Within PET-MAD-S 1.6 (machine-learned potential), Ba1 N4 Sn2 Sr1 (space group I-4, no. 82) (+0.5% uniaxial strain parallel to [110]) is found to have a strain energy Es of 0.002 meV/atom and a uniaxial stress σ (positive in tension) of 0.075 GPa.